DFT results

MgAuInSe3 (Cm, monoclinic), start: HSE06; G₀W₀@HSE06 (with r²SCAN's spin-orbit coupling added); least direct gap by G0W0 from HSE06 with spin-orbit coupling: 1.01 eV; excess of the least direct gap over the band gap by G0W0 from HSE06 with spin-orbit coupling: 0.01 eV